DFT results

When CuPN2 (space group I-42d) is calculated with r²SCAN+rVV10, the volume is 9.5 Å³ per atom.

When ZnBe3Te4 (space group I-42m) is calculated with r2SCAN, the volume is 24.0 Å³ per atom.